Computed values

A V_{N}^0 center in Ba3LiN (P6_3/mmc, #194) (30-atom supercell) was studied in DFT (LDA), where its DOS within ~0.4 eV of E_F equals 0.978 states/eV per atom.

A neutral Au vacancy in AuAg7 (Pmm2) (32-atom cell) was studied in DFT-PBE, where its DOS within ~0.4 eV of E_F equals 0.264 states/eV per atom.

Within DFT-PBEsol, Pd substituting for Ni in PtNiSi (Imm2) (under +3% of biaxial strain in the (110) plane, 1 in 8) is found to have a DOS within ~0.4 eV of E_F of 0.423 states/eV per atom.

Within DFT (LDA), a V_{La}^0 center (site 7 of 7) in PdRuLa7Te2 (Cm, #8) (33-atom supercell) (remark: doubtful: the average over energy may be far from the value at the Fermi level itself, and can even change the other way) is found to have a DOS within ~0.4 eV of E_F of 1.033 states/eV per atom.